Relaxed structures from a DFT study of these cases:
- an O vacancy with added H and F near the interface of amorphous HfO2 on amorphous InGaZnO4
- an O vacancy near the interface of amorphous HfO2 on amorphous InGaZnO4

They can include metastable forms and reference structures, such as a clean host or a free molecule. Learned potentials proposed many of the starting structures, and made any amorphous part.

A periodic cell (FGa20HHf40In20O159Zn20), relaxed in r2SCAN:
261
Lattice="11 0 0 0 11 0 0 0 26.3517" pbc="T T T"
O 7.901 1.055 0.028
O 6.077 8.389 0.064
In 1.726 9.304 0.265
O 4.373 5.731 0.43
O 5.165 0.091 0.456
Ga 0.828 4.335 0.73
O 3.458 8.274 0.672
O 10.312 5.562 0.84
In 9.546 2.153 0.945
Zn 5.238 2.033 1.035
O 0.24 7.927 1.103
O 7.601 9.803 1.506
Zn 6.977 7.525 1.611
O 7.17 5.447 1.689
In 4.84 9.593 1.849
O 0.729 10.291 1.831
In 1.86 1.046 1.948
In 9.681 9.584 1.877
O 0.694 2.829 1.968
O 1.825 5.374 1.963
Zn 7.281 0.613 2.097
O 3.641 2.16 2.191
Ga 8.98 5.523 2.247
O 8.808 7.489 2.239
O 6.658 2.439 2.324
In 3.646 6.602 2.258
Ga 0.672 6.785 2.498
O 9.277 0.801 2.624
O 9.21 3.663 2.656
O 5.367 7.774 2.781
O 3.183 10.451 2.833
Zn 2.956 3.777 2.921
Zn 6.215 4.215 2.951
O 2.002 7.848 3.126
O 4.502 4.901 3.426
O 5.831 10.886 3.392
O 10.445 5.95 3.619
Ga 1.588 9.625 3.604
Zn 4.204 0.942 3.736
In 0.093 3.857 3.809
Zn 8.151 2.481 3.907
O 10.365 9.293 3.923
O 1.209 0.626 4.088
O 7.672 6.025 4.489
In 9.134 7.628 4.526
In 10.18 0.384 4.62
O 1.985 4.038 4.578
In 5.788 7.244 4.778
O 3.666 6.825 4.942
Ga 6.821 10.422 4.852
O 6.727 3.339 4.984
O 7.312 8.701 4.952
O 8.145 0.741 5.203
O 10.174 2.644 5.199
O 3.704 1.761 5.387
O 2.052 9.443 5.45
In 3.673 4.802 5.563
Ga 7.27 4.858 5.868
In 2.002 0.652 6.11
Zn 5.384 2.225 6.074
Ga 2.993 8.016 6.131
O 5.957 0.125 6.333
O 5.653 5.653 6.316
O 9.929 7.556 6.476
O 10.954 10.777 6.512
O 4.762 8.493 6.694
Zn 0.393 8.837 6.792
Ga 10.62 3.083 6.948
Ga 7.719 1.024 7.081
O 0.079 4.8 7.403
O 8.337 4.932 7.372
O 1.836 7.468 7.439
Ga 4.868 10.162 7.474
O 0.978 1.954 7.637
O 3.281 4.505 7.596
Ga 9.766 6.128 7.577
O 6.439 2.298 7.685
Zn 5.559 6.997 7.735
O 3.136 10.753 7.717
O 9.173 2.207 7.77
O 8.449 10.625 8.039
Zn 1.744 5.626 8.067
In 10.374 0.44 8.471
O 7.207 7.3 8.694
In 7.778 3.518 8.9
O 0.583 9.575 8.853
O 5.724 10.418 9.069
Zn 2.009 2.29 9.189
Ga 4.184 4.544 9.275
O 4.509 6.462 9.265
O 10.273 6.676 9.33
In 7.577 9.225 9.268
Ga 2.371 10.015 9.252
Zn 5.483 1.41 9.416
O 3.917 2.678 9.58
O 3.634 8.916 10.003
O 6.066 4.496 10.072
O 2.419 5.384 10.145
Ga 10.905 8.334 10.057
O 7.15 2.002 10.241
O 2.16 0.469 10.321
O 10.036 0.979 10.464
In 6.34 6.609 10.537
Ga 3.151 7.152 10.524
O 9.011 3.985 10.58
O 9.291 9.031 10.627
Ga 9.647 5.696 10.773
O 1.315 2.74 10.998
O 1.393 7.891 11.077
O 6.497 8.77 11.134
Ga 4.927 9.859 11.071
In 8.184 0.587 11.3
O 5.112 0.68 11.346
Zn 0.613 0.604 11.542
In 3.405 1.811 11.579
Ga 1.705 4.4 11.647
O 8.192 6.419 11.642
Zn 6.726 3.324 11.672
O 10.995 5.201 11.933
O 4.556 6.763 11.901
O 3.489 3.886 12.195
In 9.828 3.167 12.377
In 8.567 8.433 12.542
O 0.347 9.972 12.605
O 4.226 9.409 12.759
O 7.864 2.14 12.88
Ga 4.432 5.239 12.86
Ga 1.061 8.318 12.942
O 8.137 10.498 13.066
O 6.19 4.526 13.19
O 10.745 1.55 13.252
O 2.678 1.026 13.366
O 2.023 6.683 13.442
O 10.398 7.484 13.381
Zn 5.521 8.21 13.392
O 1.186 3.92 13.632
Zn 7.84 5.802 13.651
O 7.217 7.595 13.871
Zn 10.193 10.693 13.898
O 9.366 4.566 13.999
Hf 0.233 5.718 14.107
Zn 3.278 10.306 14.111
Hf 1.402 2.103 14.436
Hf 7.435 0.937 14.601
O 4.261 5.482 14.719
O 1.871 8.837 14.754
O 5.654 2.242 15.077
Hf 5.73 4.217 15.224
Hf 3.009 7.132 15.24
O 4.739 8.193 15.284
O 8.958 10.833 15.426
O 0.687 0.312 15.549
O 8.425 2.33 15.708
O 6.084 10.808 15.696
O 7.305 5.227 15.82
O 1.676 5.661 15.824
O 2.843 2.535 15.875
O 0.063 2.778 15.943
O 10.219 5.986 15.92
O 3.371 10.676 16.046
Hf 9.299 4.187 16.171
Hf 4.495 1.231 16.492
Hf 10.004 1.107 16.566
Hf 5.879 9.009 16.7
Hf 1.377 9.737 16.683
O 7.621 8.044 16.843
O 10.882 8.248 17.098
O 5.019 4.215 17.229
O 2.496 7.821 17.154
Hf 0.645 6.392 17.433
Hf 1.778 3.297 17.492
H 4.442 4.964 17.466
O 10.951 4.322 17.66
Hf 7.063 6.216 17.829
O 5.262 7.256 17.805
O 10.515 10.581 17.828
O 8.422 4.578 17.928
O 5.858 1.421 18.006
Hf 9.143 8.809 18.088
O 9.356 1.947 18.304
O 3.469 2.19 18.286
O 2.299 10.245 18.349
O 2.189 5.112 18.546
O 5.159 9.802 18.485
O 7.978 10.399 18.518
O 1.023 1.953 18.689
Hf 3.583 8.422 18.997
O 8.246 7.183 19.107
Hf 5.237 3.044 19.182
Hf 9.883 3.727 19.303
F 6.126 5.069 19.31
O 10.64 6.114 19.317
Hf 6.36 0.153 19.731
Hf 9.728 0.399 19.66
Hf 2.57 0.792 19.688
O 1.666 7.774 19.674
O 10.003 9.015 19.937
O 6.893 2.46 20.171
O 4.607 1.267 20.363
Hf 1.425 5.773 20.361
O 8.65 4.731 20.495
O 4.221 7.316 20.531
O 0.599 0.144 20.616
O 3.107 9.861 20.587
O 0.459 4.039 20.713
O 9.761 2.162 20.774
O 4.342 3.905 20.787
O 8.129 0.131 20.894
Hf 9.28 6.624 20.897
Hf 0.793 9.097 21.041
O 2.327 2.037 21.357
O 5.993 9.868 21.396
O 0.142 7.041 21.739
Hf 7.53 3.561 21.752
Hf 4.527 5.742 21.846
O 7.948 7.799 21.817
Hf 0.435 2.248 21.89
O 2.441 5.873 22.074
O 6.477 5.256 22.156
Hf 4.181 9.287 22.298
Hf 4.139 2.331 22.351
Hf 7.954 9.747 22.379
O 10.098 9.545 22.542
O 2.101 8.681 22.585
O 4.063 0.236 22.838
O 8.916 5.574 22.823
O 6.15 2.46 22.878
O 5.043 7.418 23.081
O 8.699 2.878 23.255
O 4.088 4.259 23.275
O 0.626 0.804 23.439
O 0.403 3.394 23.523
Hf 7.25 6.72 23.535
Hf 1.474 6.994 23.512
O 8.52 0.084 23.985
O 7.251 8.748 24.066
O 3.241 2.084 24.286
Hf 9.669 4.405 24.367
Hf 10.402 10.41 24.382
O 3.949 9.287 24.514
O 6.118 0.312 24.558
Hf 7.301 2 24.598
O 0.043 6.023 24.598
O 2.929 6.364 24.703
O 5.864 5.835 24.836
Hf 4.118 0.253 24.92
O 0.604 8.616 24.883
Hf 1.188 2.037 25.019
O 8.456 6.349 25.214
Hf 3.976 4.349 25.261
Hf 4.57 7.434 25.351
O 8.184 3.636 25.586
O 5.529 3.051 25.732
Hf 7.271 10.025 25.776
O 10.783 0.776 25.897
O 10.71 3.31 25.912
Hf 10.114 7.266 25.901
O 9.288 9.24 25.888
O 2.228 3.68 26.019
O 2.365 0.387 26.116
Zn 6.839 4.878 26.245

A periodic cell (FGa20HHf40In20O159Zn20, charge +1, net moment 1 μB), relaxed in r2SCAN:
261
Lattice="11 0 0 0 11 0 0 0 26.3517" pbc="T T T"
O 7.902 1.02 0.094
O 6.101 8.429 0.098
In 1.743 9.356 0.221
O 5.197 0.142 0.498
O 4.391 5.767 0.463
Ga 0.89 4.393 0.723
O 3.45 8.311 0.712
In 9.55 2.241 0.882
O 10.402 5.66 0.939
Zn 5.229 2.095 0.998
O 0.211 8.025 1.114
Zn 6.968 7.478 1.585
O 7.618 9.833 1.572
O 7.192 5.429 1.694
In 4.846 9.604 1.827
In 9.73 9.628 1.843
In 1.896 1.091 1.924
O 0.779 10.339 1.852
Zn 7.264 0.653 2.011
O 0.753 2.884 1.988
O 1.854 5.407 2.004
O 3.679 2.193 2.211
O 6.69 2.457 2.306
Ga 9.001 5.552 2.262
In 3.644 6.638 2.26
O 8.774 7.512 2.269
Ga 0.644 6.811 2.456
O 9.254 0.877 2.624
O 9.24 3.702 2.659
O 5.384 7.793 2.79
Zn 2.954 3.815 2.895
O 3.236 10.482 2.87
Zn 6.229 4.226 2.95
O 1.974 7.863 3.135
O 5.902 10.957 3.352
O 4.527 4.889 3.462
O 10.449 5.991 3.649
Ga 1.634 9.653 3.581
Zn 4.242 0.979 3.727
In 0.114 3.896 3.802
Zn 8.206 2.477 3.885
O 10.326 9.334 3.909
O 1.236 0.653 4.102
O 7.674 6.035 4.519
In 9.134 7.653 4.524
In 10.208 0.402 4.602
O 2.001 4.034 4.585
In 5.8 7.242 4.775
Ga 6.864 10.435 4.816
O 3.68 6.837 4.907
O 6.764 3.325 4.972
O 7.308 8.708 4.962
O 8.183 0.731 5.22
O 10.186 2.667 5.186
O 3.738 1.772 5.395
O 2.074 9.459 5.437
In 3.665 4.825 5.552
Ga 7.272 4.847 5.875
In 2.03 0.643 6.106
Zn 5.431 2.197 6.06
Ga 2.999 8.017 6.099
O 5.961 0.12 6.28
O 5.646 5.632 6.303
O 9.918 7.545 6.48
O 10.97 10.759 6.495
O 4.771 8.474 6.673
Zn 0.403 8.813 6.785
Ga 10.623 3.069 6.944
Ga 7.739 0.992 7.089
O 0.079 4.785 7.399
O 8.344 4.894 7.373
O 1.836 7.428 7.377
Ga 4.888 10.152 7.435
O 0.996 1.943 7.604
O 3.293 4.485 7.567
Ga 9.762 6.11 7.576
O 6.469 2.272 7.675
Zn 5.547 6.972 7.732
O 3.152 10.721 7.709
O 9.191 2.176 7.769
O 8.465 10.59 8.033
Zn 1.751 5.605 8.078
In 10.399 0.394 8.444
O 7.194 7.259 8.678
O 0.61 9.534 8.824
In 7.778 3.477 8.919
O 5.769 10.419 8.993
Zn 2.003 2.28 9.177
O 4.488 6.442 9.235
In 7.555 9.189 9.231
Ga 4.19 4.524 9.264
O 10.253 6.662 9.321
Ga 2.396 9.995 9.265
Zn 5.471 1.359 9.445
O 3.925 2.659 9.559
O 6.081 4.478 10.014
Ga 10.896 8.325 10.048
O 2.398 5.36 10.094
O 3.641 8.907 10.059
O 2.121 0.464 10.281
O 7.136 1.96 10.262
O 10.069 0.918 10.411
Ga 3.143 7.115 10.533
O 9.005 3.954 10.579
In 6.308 6.599 10.557
O 9.272 9.026 10.569
Ga 9.622 5.678 10.772
O 1.321 2.747 10.957
O 1.382 7.87 11.046
O 6.5 8.759 11.069
Ga 4.926 9.783 11.185
O 5.024 0.618 11.307
In 8.272 0.643 11.343
Zn 0.62 0.554 11.56
In 3.367 1.821 11.576
Ga 1.7 4.401 11.64
O 8.17 6.415 11.611
Zn 6.747 3.347 11.702
O 4.521 6.715 11.845
O 10.99 5.193 11.898
O 3.474 3.895 12.177
In 9.866 3.192 12.422
In 8.572 8.425 12.506
O 0.258 9.888 12.554
O 7.885 2.144 12.874
Ga 4.44 5.234 12.89
Ga 1.044 8.26 12.942
O 4.32 9.387 12.898
O 7.986 10.467 12.98
O 10.723 1.488 13.182
O 6.175 4.524 13.171
O 2.593 0.958 13.302
O 2.016 6.646 13.407
O 10.37 7.443 13.356
O 1.111 3.847 13.59
Zn 7.777 5.756 13.716
Zn 5.602 8.341 13.753
O 7.266 7.589 13.852
Zn 10.244 10.643 13.949
O 9.352 4.538 13.976
Hf 0.209 5.686 14.109
Zn 3.224 10.29 14.154
Hf 1.372 2.049 14.45
Hf 7.347 0.911 14.575
O 4.251 5.494 14.728
O 1.858 8.808 14.719
O 5.575 2.214 15.041
Hf 3.006 7.133 15.283
O 8.88 10.808 15.338
Hf 5.643 4.191 15.378
O 0.593 0.24 15.504
O 4.764 8.173 15.509
O 8.345 2.286 15.708
O 7.318 5.178 15.742
O 1.603 5.673 15.749
O 6.01 10.771 15.685
O 2.81 2.543 15.839
O 0.014 2.716 15.915
O 10.143 5.917 15.898
O 3.223 10.716 16.056
Hf 9.194 4.15 16.187
Hf 9.91 1.069 16.536
Hf 4.467 1.182 16.485
Hf 1.313 9.667 16.713
O 7.604 7.797 16.838
Hf 6.022 9.063 16.96
O 10.811 8.182 17.095
O 2.435 7.804 17.153
O 5.369 4.32 17.329
Hf 0.536 6.291 17.399
Hf 1.681 3.228 17.476
O 10.78 4.221 17.667
O 10.371 10.514 17.762
O 5.879 1.46 17.945
Hf 6.914 6.056 17.872
O 8.308 4.499 17.98
O 5.269 7.411 18.078
Hf 9.056 8.644 18.119
O 7.552 10.025 18.243
O 9.32 1.854 18.311
O 3.471 2.258 18.258
O 1.959 5.035 18.376
O 2.166 10.194 18.398
O 4.938 9.998 18.488
O 0.996 1.821 18.669
Hf 5.3 3.114 19.053
Hf 3.62 8.45 19.053
O 8.194 7.068 19.169
O 10.646 6.144 19.338
Hf 9.768 3.655 19.356
H 6.26 5.013 19.443
Hf 9.971 0.353 19.643
Hf 6.376 0.222 19.662
Hf 2.638 0.774 19.678
O 1.781 7.732 19.754
O 10.085 9.075 19.89
O 6.987 2.383 20.029
F 3.618 5.485 19.963
O 4.626 1.258 20.33
Hf 1.49 5.735 20.32
O 3.057 9.92 20.633
O 8.237 10.998 20.621
O 0.723 0.177 20.712
O 0.449 4.025 20.68
O 8.664 4.677 20.663
O 9.855 2.075 20.778
O 4.379 7.733 20.801
Hf 9.286 6.613 20.94
O 5.009 3.761 21.015
Hf 0.893 9.081 21.043
O 2.413 2.175 21.267
O 6.05 10.033 21.453
Hf 7.164 3.626 21.629
O 0.176 7.089 21.741
Hf 0.511 2.259 21.842
Hf 4.53 5.815 21.797
O 7.973 7.895 21.801
O 2.441 5.9 22.12
O 6.512 5.48 22.173
Hf 4.174 2.298 22.345
Hf 4.231 9.272 22.283
Hf 7.976 9.825 22.297
O 10.12 9.641 22.541
O 2.134 8.704 22.64
O 4.047 0.268 22.863
O 6.149 2.346 22.933
O 9.005 5.828 22.931
O 8.519 3.125 23.162
O 4.109 4.309 23.243
O 5.057 7.466 23.2
O 0.706 0.842 23.468
O 0.353 3.398 23.504
Hf 1.478 7.008 23.499
Hf 7.275 6.82 23.568
O 8.558 0.249 23.947
O 7.338 8.844 24.065
O 3.278 2.153 24.317
Hf 9.677 4.424 24.288
Hf 10.429 10.482 24.346
Hf 7.358 2.001 24.538
O 6.14 0.317 24.594
O 0.065 6.051 24.648
O 3.947 9.327 24.593
O 2.932 6.386 24.742
Hf 4.137 0.287 24.912
O 5.896 5.851 24.873
O 0.588 8.681 24.891
Hf 1.217 2.113 25.021
Hf 4.025 4.381 25.223
O 8.433 6.372 25.343
Hf 4.56 7.441 25.357
O 8.304 3.549 25.65
O 5.594 3.106 25.738
Hf 7.276 10.038 25.764
O 10.784 0.879 25.909
O 10.777 3.428 25.914
Hf 10.12 7.302 25.894
O 9.297 9.321 25.919
O 2.383 0.44 26.143
O 2.296 3.715 26.05
Zn 6.929 4.86 26.207

A periodic cell (FGa20HHf40In20O159Zn20), relaxed in r2SCAN:
261
Lattice="11 0 0 0 11 0 0 0 26.3517" pbc="T T T"
O 7.877 0.995 0.039
In 1.748 9.245 0.207
O 4.338 5.686 0.399
O 5.145 0.069 0.46
Ga 0.839 4.29 0.719
O 3.488 8.241 0.7
O 10.293 5.412 0.761
In 9.506 2.167 0.919
O 0.5 7.691 0.935
Zn 5.196 2.026 1.04
Zn 6.988 7.49 1.521
O 7.496 9.755 1.527
O 8.931 7.438 1.615
O 7.154 5.423 1.703
In 9.614 9.629 1.848
O 0.717 10.161 1.817
In 1.812 0.983 1.907
O 0.663 2.777 1.949
In 4.882 9.561 1.861
O 1.816 5.294 2.011
Zn 7.25 0.602 2.086
Ga 8.988 5.486 2.147
O 3.592 2.123 2.178
O 6.629 2.419 2.321
In 3.651 6.554 2.251
Ga 0.705 6.758 2.49
O 9.266 0.762 2.583
O 9.193 3.639 2.657
O 5.408 7.719 2.744
O 3.194 10.421 2.8
Zn 2.928 3.723 2.957
Zn 6.205 4.193 2.968
O 2.009 7.797 3.181
O 4.479 4.864 3.425
O 5.814 10.878 3.408
O 10.355 6.01 3.532
Ga 1.65 9.592 3.581
Zn 4.182 0.928 3.717
In 0.075 3.856 3.778
Zn 8.144 2.472 3.913
O 10.222 9.241 3.876
O 1.196 0.557 4.05
O 7.698 6.064 4.475
In 10.171 0.349 4.599
O 1.946 4.039 4.608
In 9.156 7.612 4.658
In 5.799 7.254 4.766
O 3.693 6.824 4.943
O 7.32 8.708 4.944
Ga 6.823 10.431 4.856
O 6.73 3.365 4.969
O 8.148 0.753 5.191
O 10.197 2.624 5.184
O 3.697 1.754 5.37
O 2.071 9.432 5.441
In 3.674 4.8 5.562
Ga 7.291 4.876 5.856
In 2.004 0.639 6.093
Zn 5.375 2.235 6.07
Ga 3.022 8.014 6.134
O 5.965 0.142 6.334
O 5.679 5.668 6.306
O 10.963 10.756 6.49
O 9.969 7.563 6.559
O 4.786 8.505 6.692
Zn 0.447 8.836 6.841
Ga 10.647 3.081 6.93
Ga 7.725 1.04 7.079
O 0.099 4.79 7.434
O 8.358 4.942 7.363
O 1.871 7.465 7.445
Ga 4.88 10.174 7.476
O 0.995 1.942 7.628
O 3.304 4.511 7.598
Ga 9.792 6.114 7.629
O 6.45 2.32 7.672
Zn 5.585 7.003 7.732
O 3.143 10.75 7.71
O 9.188 2.215 7.755
O 8.459 10.637 8.031
Zn 1.767 5.627 8.092
In 10.392 0.442 8.446
O 7.232 7.308 8.694
In 7.799 3.529 8.894
O 0.611 9.587 8.86
O 5.746 10.441 9.06
Zn 2.026 2.304 9.186
Ga 4.218 4.561 9.27
O 4.527 6.482 9.262
In 7.587 9.237 9.26
Ga 2.397 10.04 9.268
Zn 5.497 1.427 9.423
O 10.299 6.698 9.359
O 3.936 2.7 9.585
O 6.095 4.516 10.036
O 3.659 8.94 10.017
O 2.431 5.414 10.141
Ga 10.924 8.364 10.083
O 7.176 2.009 10.232
O 2.19 0.5 10.322
O 10.085 0.979 10.429
In 6.35 6.63 10.542
Ga 3.172 7.173 10.532
O 9.022 4.007 10.584
O 9.301 9.064 10.621
Ga 9.649 5.721 10.789
O 1.329 2.775 10.986
O 1.418 7.924 11.091
O 6.513 8.797 11.119
Ga 4.947 9.882 11.092
In 8.255 0.634 11.295
O 5.122 0.704 11.341
Zn 0.648 0.641 11.548
In 3.429 1.851 11.593
Ga 1.721 4.431 11.645
O 8.197 6.453 11.64
Zn 6.773 3.356 11.665
O 0.011 5.24 11.933
O 4.569 6.786 11.9
O 3.496 3.925 12.199
In 9.868 3.222 12.397
In 8.578 8.458 12.541
O 0.356 9.998 12.599
O 7.936 2.176 12.849
O 4.251 9.448 12.783
Ga 4.485 5.253 12.865
Ga 1.09 8.358 12.96
O 8.132 10.525 13.033
O 6.225 4.549 13.143
O 10.764 1.57 13.227
O 2.673 1.057 13.362
O 10.416 7.525 13.377
Zn 5.532 8.248 13.432
O 2.034 6.725 13.467
O 1.171 3.945 13.624
Zn 7.791 5.818 13.665
O 7.228 7.633 13.866
Zn 10.216 10.724 13.9
O 9.365 4.615 13.992
Hf 0.237 5.757 14.107
Zn 3.328 10.365 14.149
Hf 1.405 2.133 14.447
Hf 7.433 0.977 14.556
O 4.293 5.514 14.719
O 1.913 8.883 14.77
O 5.647 2.206 14.862
Hf 5.705 4.185 15.279
Hf 3.035 7.139 15.264
O 4.742 8.252 15.317
O 8.969 10.875 15.4
O 0.684 0.348 15.552
O 8.388 2.37 15.703
O 6.121 10.864 15.719
O 7.276 5.286 15.803
O 1.673 5.682 15.828
O 2.821 2.605 15.872
O 0.028 2.811 15.921
O 10.211 6.032 15.91
Hf 9.273 4.233 16.149
O 3.409 10.795 16.07
Hf 4.563 1.37 16.454
Hf 9.985 1.146 16.561
Hf 5.864 9.093 16.735
Hf 1.386 9.775 16.671
O 7.597 8.107 16.827
O 5.177 3.723 17.093
O 10.883 8.302 17.083
O 2.488 7.848 17.164
Hf 0.627 6.429 17.416
Hf 1.785 3.358 17.495
O 10.929 4.353 17.646
Hf 7.026 6.271 17.79
O 5.247 7.332 17.839
O 10.494 10.629 17.834
O 8.407 4.627 17.906
O 5.85 1.333 18.056
Hf 9.133 8.852 18.072
O 9.314 1.971 18.308
O 3.442 2.212 18.319
O 2.301 10.261 18.35
O 7.957 10.421 18.534
O 2.123 5.167 18.572
O 5.144 9.805 18.568
O 1.002 2.004 18.684
Hf 5.294 3.053 19.042
Hf 3.565 8.454 19.003
O 8.207 7.232 19.088
F 6.033 5.078 19.181
Hf 9.846 3.75 19.27
O 10.592 6.185 19.283
Hf 9.687 0.433 19.667
Hf 2.547 0.823 19.666
O 1.646 7.825 19.696
Hf 6.317 0.137 19.768
O 9.983 9.065 19.929
O 6.871 2.572 20.194
O 4.605 1.298 20.41
O 8.608 4.768 20.444
Hf 1.346 5.847 20.356
O 0.584 0.209 20.614
H 3.218 3.697 20.597
O 4.131 4.037 20.588
O 4.199 7.453 20.644
O 3.059 9.914 20.607
O 0.423 4.077 20.687
O 9.717 2.208 20.795
O 8.095 0.152 20.913
Hf 9.228 6.643 20.851
Hf 0.761 9.153 21.052
O 2.353 2.152 21.332
O 5.97 9.864 21.452
O 0.074 7.056 21.739
Hf 7.575 3.609 21.785
O 7.916 7.782 21.822
Hf 0.425 2.298 21.87
Hf 4.46 5.85 21.943
O 6.38 5.246 22.071
O 2.382 5.885 22.059
Hf 4.13 9.251 22.28
Hf 4.178 2.2 22.396
Hf 7.941 9.741 22.382
O 10.084 9.573 22.515
O 2.058 8.672 22.582
O 8.814 5.468 22.795
O 4.016 0.202 22.863
O 6.16 2.461 22.881
O 5.045 7.434 23.129
O 4.048 4.197 23.19
O 8.684 2.875 23.335
O 0.623 0.813 23.409
O 0.406 3.41 23.508
Hf 7.233 6.681 23.531
Hf 1.381 6.997 23.528
O 8.499 0.072 23.99
O 7.333 8.7 24.079
O 3.282 2.057 24.322
Hf 10.398 10.412 24.374
O 6.096 0.271 24.544
Hf 9.634 4.418 24.451
O 3.88 9.246 24.535
Hf 7.295 1.967 24.616
O 10.957 6.048 24.604
O 2.901 6.334 24.638
O 5.817 5.757 24.795
O 0.553 8.637 24.848
Hf 4.1 0.195 24.961
Hf 1.175 2.021 24.99
Hf 3.965 4.292 25.195
O 8.412 6.234 25.19
Hf 4.527 7.381 25.374
O 5.523 3.028 25.731
O 8.189 3.556 25.704
Hf 7.256 9.997 25.764
O 10.79 0.753 25.887
O 10.721 3.248 25.873
O 9.294 9.293 25.931
O 2.226 3.66 25.995
Hf 10.013 7.274 26.009
O 2.347 0.351 26.123
Zn 6.799 4.83 26.248
O 6.073 8.345 26.334
